ZnO in F-43m
functional: HSE06@PBE
calculated energy gap: 2.5 eV
experiment: band gap = 3.27 eV (zinc blende)